Calculated properties

GaPd3Ca2Ge4 (space group P-4m2), point defect Cd_Ga, 1/4 substitution
functional: HSE06
density of states within about 0.4 eV of the Fermi level: 0.325 states/eV per atom